Task: estimate the rev-vdW-DF2 result for splitting of Mo(CH2CHCH2)(CO)* into co-products Mo(CO)* and CH2CHCH2* on the (321) face of molybdenum (remark: this method puts whole depositions too far uphill).
Answer: reaction energy (each species adsorbed separately) 0.13 eV

Task: estimate the ωB97M-V/SMD//B3LYP-D4 result for the aqueous oxidation of the Si-Si bond of SiH2-SiH2 in the ring SiH2(SiH2)3 (a cluster model of amorphous silicon) by H2O2 (one-step oxidation, [etchant] = 1 M, 3 extra explicit H2O) (remark: this method missed its lab check).
Answer: Gibbs energy of the reactant complex relative to the separated reactants (25 °C) 26.0 kJ/mol, Gibbs energy of the transition state relative to the separated reactants (2 Si-O bonds form, Si-Si breaks, O-O breaks and 3 H transfers, 25 °C) 116.2 kJ/mol and Gibbs energy of the product complex relative to the separated reactants (25 °C) -501.7 kJ/mol

Q: What does PBEsol on rescaled r²SCAN geometries give for a free-standing (001) nanofilm (thickness 1.7 nm) of titanium disilicide (TiSi2) (Fddd) (8-atomic-layer slab with an ordered overlayer of 5.1 N atoms per nm² adsorbed on its upper surface, axes chosen so that a < b < c) (remark: functionals differ widely on its moments)?
A: The density of states at the Fermi level (per atom of the conductor) is 0.476 states/(eV atom).

Q: What does harmonic transition-state theory on optB88-vdW//rev-vdW-DF2 give for the step from cyclo[C(CHCH2)CCCHCH]* and O* (initial state) to cyclo[C(CHCH)CCCHCH]* and OH* (final state) on the Ru(10-15) facet (remark: the same calculation in rev-vdW-DF2 missed its lab check on barriers)?
A: The log10 of the forward rate constant in s⁻¹ (200 °C, per site at unit coverages) is -1.8, the log10 of the forward rate constant in s⁻¹ (300 °C, per site at unit coverages) is 0.7, the log10 of the forward rate constant in s⁻¹ (400 °C, per site at unit coverages) is 2.5 and the log10 of the backward rate constant in s⁻¹ (300 °C, per site at unit coverages) is 3.4.

Task: estimate the r²SCAN result for silicon on a ruthenium site at an antiphase domain boundary lying on (112) in ruthenium aluminide (RuAl) (Pm-3m) (1/2[11-1] shift, after a sideways translation away from the ideal geometry) (remark: not checked against measurements; may be too low, as whole planes slid).
Answer: segregation energy (on the site nearest the fault plane, negative if bound) -1.122 eV

Task: estimate the r²SCAN+rVV10 result for AlMe3 adsorbed on Ge(100)-(2×1), with one OH and one H on each dimer, and every OH on the same side of the row (coverage 0.78 per nm², intact) (remark: at best metastable, as a reacted form is lower in r2SCAN+rVV10).
Answer: deformation energy of the surface 0.16 eV, deformation energy of the adsorbate 0.34 eV, interaction energy of the deformed adsorbate and surface -2.03 eV and nonlocal dispersion term of the adsorption energy -0.33 eV

Task: estimate the BEEF-vdW on rescaled rev-vdW-DF2 geometries result for O at a subsurface interstitial site of Si-terminated CoSi2(111) (O coverage 4.0 atoms/nm² (2 per cell), most weakly bound atom at its most stable subsurface site within 2.58 Å of the surface, the rest staying adsorbed) (remark: the same calculation in rev-vdW-DF2 missed its lab check on pure metals; the thin clean slab is slightly more stable with its upper planes slid).
Answer: energy relative to O on the surface 1.59 eV

Task: estimate the RPBE//r²SCAN+rVV10 result for the removal of one surface atom as SiHCl2(g) on H-terminated Si(110) (one H per top Si atom) with 3.2 HCl per nm² adsorbed (in-plane supercell area: 1.25 nm2) (remark: not checked against measurements; a rebuilt layer, which a real surface needn't reach; an upper bound).
Answer: removal energy (at the easiest site found, with any ligands taken from the surface) 1.91 eV